Computed values

1. carbon-bridged OSG (SiCOH) with bridging CH₂:O = 1:3 (model Si₃₂C₁₆O₄₈H₃₂), reaction Si-C + H2S → Si-SH + H-C of one molecule with one Si-C bond, representative scissile bond of 1.84 Å, attacked Si center bearing 3 O and 1 C, departing C bearing 2 H and 2 Si, angled 110°, 110° and 110° from that bond: PBE0-D3(BJ) on r2SCAN+rVV10 geometries (remark: the same calculation in r2SCAN+rVV10 missed its lab check on reaction energies; the glass is a bond-switching model) reaction energy (from the free gas and the empty glass, negative if favourable) 0.69 eV
2. 2×1-reconstructed Si(001) with rebonded SB steps and no spectator adsorbates, reaction SiH2CH3* → SiH2* + CH3* (decomposition of an adsorbed fragment; the group's CH3 moves to a surface Si atom that is two bonds from its site, and its Si atom bonds to a surface Si atom that is bonded to its site) at two neighbouring rebonded atoms at a step's foot (Si-SiH2CH3 and Si-H), 4.73 nm² supercell: HSE06-D3(BJ)//r2SCAN+rVV10 (remark: not checked against measurements; a bare dimer is flat rather than buckled in some state; its electronic state is in doubt; the steps were kept buckled, though a level form with spins is lower in some methods) reaction energy -0.79 eV, reaction energy (to the product, at the best site found) -0.91 eV
3. SiH₃–Cl bond-breaking step SiH₃Cl* → SiH₃* + Cl* on Si-terminated t-WSi₂(112) with 4.8 CH₃ nm⁻² preadsorbed, supercell area of 1.24 nm²: rev-vdW-DF2 (remark: not checked against measurements) reaction energy (each species adsorbed separately) 0.30 eV
4. loss of one O atom from adsorbed HCOOH to the Ir(211) surface, leaving CHOH* and O*, at a CH₂CHCH₂ precoverage of 1.8 per nm², supercell area of 1.09 nm²: r2SCAN+rVV10//rev-vdW-DF2 (remark: not checked against measurements) reaction energy (each species adsorbed separately) -0.50 eV
5. amorphous InGaZnO4 with 6.9 OH per nm², reaction O-H* + O-SiH2I* → (O)2SiH2* + HI (later ligand exchange; following O-H* + SiH2I2 → O-SiH2I* + HI; the grafted Si is bonded to one O of the surface), 1.16 nm² cell: ωB97M-V//r2SCAN+rVV10 (remark: not checked against measurements; one patch of a glass that a learned potential made) reaction energy (to the separated products) 0.35 eV, reaction energy (to the adsorbed products, before desorption) -0.08 eV, desorption energy of the gaseous product 0.42 eV
6. slab of Ge(110) whose top-layer atoms are each capped with one H, etch step (*Ge)(*GeH)GeCl2 → the surface without it + GeCl2(g) (GeCl2 leaving; once the site has reacted with 1 HCl), cell area 1.36 nm²: r2SCAN+rVV10 (remark: this method missed its lab check on desorption) reaction energy (to the separated products) 0.87 eV, desorption energy of the gaseous product 0.47 eV
7. the reaction CH3OH* → CH2OH* + H* on Ru(10-15) precovered with 1.8 acac per nm², 1.69 nm² cell, acac: acetylacetonate: r2SCAN+rVV10//rev-vdW-DF2 (remark: not checked against measurements) reaction energy (each species adsorbed separately) -0.14 eV
8. the reaction cyclo[CH(SiI2)CHCHCHCH]* → cyclo[CH(SiI)CHCHCHCH]* + I* on Co/Si-terminated CoSi2(110): r2SCAN+rVV10//rev-vdW-DF2 (remark: not checked against measurements) reaction energy (each species adsorbed separately) -0.27 eV
9. dissociation of adsorbed CHCHCCHCCHCH into adsorbed CHCHCCHC and C₂H₂ on Al/Cu-terminated η2-CuAl(001) (axis setting b < c < a): rev-vdW-DF2 (remark: not checked against measurements) reaction energy (each species adsorbed separately) 1.09 eV
10. fluorinated (111) facet of bixbyite In₂O₃ carrying 3.4 F per square nanometre, ligand transfer F* + AlCl(CH3)2 → CH3* + AlFCl(CH3), which hands CH3 to a top In atom (originally bonded to 3 O and 3 F; already with 1 CH3 in place of as many F), 1.78 nm² supercell: ωB97M-V//r2SCAN+rVV10 (remark: not checked against measurements; the ligand ends on another atom) reaction energy (from the separated reactants to the separated products) -0.34 eV
11. bare (110)-oriented In₀.₅Ga₀.₅As substrate, etch step *AsH2 + *AsH → *As + AsH3(g) (AsH3 forming from AsH2 and a neighbouring AsH; once the site has reacted with 3 HCl), cell area 1.46 nm²: RPBE//r2SCAN+rVV10 (remark: not checked against measurements; the alloy is an ordered stand-in; the initial surface may have a lower form; the product's form varies between like surfaces) reaction energy (to the adsorbed products, before desorption) 0.52 eV
12. the reaction N2O* → NO* + N* on Rh(111) precovered with 3.0 CH2CHCH2 per nm², 1.01 nm² cell: r2SCAN+rVV10//rev-vdW-DF2 (remark: not checked against measurements; the slab's lower magnetic state isn't used) reaction energy (each species adsorbed separately) -1.94 eV